{"compound": "Ga₂O₃ in the amorphous phase", "system": "Ga atom (bonded to 5 O; 3.36 Å from the defect) at interstitial H (charge -1; as a hydroxyl; nearest metals Ga at 2.5 Å, Ga at 2.5 Å, Ga at 2.8 Å, Ga at 2.9 Å and Ga at 3.1 Å)", "method": "r2SCAN", "remark": "such values missed their lab check; a learned potential made the glass; metals trap two of the electrons", "C_Q(⁷¹Ga) [MHz]": 16.0, "quadrupole asymmetry parameter η": 0.70}
{"compound": "amorphous Ga-Zn oxide (Ga:Zn = 5:1)", "system": "Ga atom (bonded to 4 O; 3.39 Å from the defect) at an O vacancy holding one H (charge +1; as H on metal; the missing O was bonded to 3 Ga; nearest metals Ga at 1.7 Å, Ga at 2.3 Å, Ga at 2.5 Å, Ga at 2.9 Å and Ga at 3.3 Å)", "method": "r2SCAN", "remark": "such values missed their lab check; a learned potential made the glass; the sign means little, as η is near 1", "C_Q(⁷¹Ga) [MHz]": -11.3, "quadrupole asymmetry parameter η": 0.95}
{"compound": "In-Ga-Zn oxide (amorphous, 1:3:2 metal atomic ratio)", "system": "Ga atom (neighbours O at 1.86, 1.87 and 1.89 Å; H at 1.60 Å; nearest metal Zn at 2.92 Å; 1.6 Å from the defect) at an O vacancy holding one H (charge -1; as H on metal; the missing O was bonded to 2 Ga and 2 Zn; nearest metals Ga at 1.8 Å, Zn at 2.2 Å, Ga at 2.4 Å, Zn at 3.3 Å and Ga at 3.6 Å)", "method": "HSE06 on r2SCAN geometries", "remark": "such values missed their lab check; a learned potential made the glass; metals trap two of the electrons, and in HSE06 such forms are almost never as stable as charge +1", "C_Q(⁷¹Ga) [MHz]": 14.9, "quadrupole asymmetry parameter η": 0.54}
{"compound": "amorphous In-Ga oxide (In:Ga = 1:2)", "system": "Ga atom (bonded to 4 O at 1.81 to 1.88 Å), defect-free, quenched sample 3", "method": "r2SCAN with semicore states", "remark": "such values missed their lab check; a learned potential made the glass", "C_Q(⁷¹Ga) [MHz]": 12.0}
{"compound": "In-Ga-O in the amorphous phase (In:Ga at. ratio 1:5)", "system": "Ga atom (bonded to 4 O; 2.94 Å from the defect) at interstitial H (charge -1; as a hydroxyl; nearest metals Ga at 2.2 Å, Ga at 2.3 Å, Ga at 2.3 Å, Ga at 2.6 Å and Ga at 2.7 Å)", "method": "HSE06 on r2SCAN geometries", "remark": "such values missed their lab check; a learned potential made the glass; metals trap two of the electrons, and in HSE06 such forms are almost never as stable as charge +1; includes a lasting rearrangement of the glass; the sign means little, as η is near 1", "C_Q(⁷¹Ga) [MHz]": -20.7}
{"compound": "amorphous Ga-Zn oxide (Ga:Zn = 2:1)", "system": "Ga atom (bonded to 4 O; to 5 O without the defect; 2.36 Å from the defect) at an O vacancy (charge +2; the missing O was bonded to 3 Ga and 1 Zn; nearest metals Ga at 2.4 Å, Ga at 2.4 Å, Ga at 2.5 Å, Zn at 2.7 Å and Zn at 3.0 Å)", "method": "HSE06 on r2SCAN geometries", "remark": "such values missed their lab check; a learned potential made the glass; includes a lasting rearrangement of the glass", "C_Q(⁷¹Ga) [MHz]": -18.1}
{"compound": "In-Ga-O in the amorphous phase (In:Ga at. ratio 3:1)", "system": "Ga atom (bonded to 5 O at 1.87 to 2.00 Å), undefected host, quenched structure no. 8", "method": "r2SCAN with semicore states", "remark": "such values missed their lab check; a learned potential made the glass", "C_Q(⁷¹Ga) [MHz]": 24.8}
{"compound": "InGaZnO₄ in a low-density amorphous state at 5.24 g/cm³", "system": "Ga atom (bonded to 4 O; 3.31 Å from the defect) at interstitial H (charge +1; as a hydroxyl; nearest metals Zn at 2.5 Å, Zn at 2.6 Å, Ga at 3.3 Å, Zn at 3.4 Å and In at 3.4 Å)", "method": "HSE06 on r2SCAN geometries", "remark": "such values missed their lab check; a learned potential made the glass; includes a lasting rearrangement of the glass", "C_Q(⁷¹Ga) [MHz]": 11.9}
{"compound": "Ga-Zn-O in the amorphous phase (Ga:Zn at. ratio 1:2)", "system": "Ga atom (bonded to 4 O at 1.81 to 1.88 Å), undefected host, quenched structure no. 7", "method": "LAK on r2SCAN geometries", "remark": "such values missed their lab check; a learned potential made the glass", "C_Q(⁷¹Ga) [MHz]": -14.3}
{"compound": "In-Ga-Zn oxide (amorphous, 1:1:2 metal atomic ratio)", "system": "Ga atom (bonded to 4 O; 3.84 Å from the defect) at interstitial H (charge -1; as a hydroxyl; nearest metals Zn at 2.5 Å, Zn at 2.6 Å, Ga at 2.7 Å, In at 2.9 Å and Zn at 3.0 Å)", "method": "HSE06 on r2SCAN geometries", "remark": "such values missed their lab check; a learned potential made the glass; metals trap two of the electrons, and in HSE06 such forms are almost never as stable as charge +1; includes a lasting rearrangement of the glass", "C_Q(⁷¹Ga) [MHz]": 11.4}
{"compound": "amorphous In-Ga-Zn oxide (In:Ga:Zn = 1:4:1)", "system": "Ga atom (bonded to 5 O; 3.69 Å from the defect) at an O vacancy holding one H (charge -1; as H on metal; the missing O was bonded to 2 Ga; nearest metals Ga at 1.9 Å, Ga at 2.3 Å, Zn at 2.6 Å, Ga at 2.9 Å and Zn at 3.0 Å)", "method": "LAK on r2SCAN geometries", "remark": "such values missed their lab check; a learned potential made the glass; metals trap two of the electrons, and in HSE06 such forms are almost never as stable as charge +1", "C_Q(⁷¹Ga) [MHz]": 14.3}
{"compound": "amorphous Ga-Zn oxide (Ga:Zn = 1:1)", "system": "Ga atom (bonded to 4 O at 1.78 to 1.89 Å) (the lower in coupling of 2 such), defect-free, quenched sample 4", "method": "r2SCAN with semicore states", "remark": "such values missed their lab check; a learned potential made the glass", "C_Q(⁷¹Ga) [MHz]": -20.9}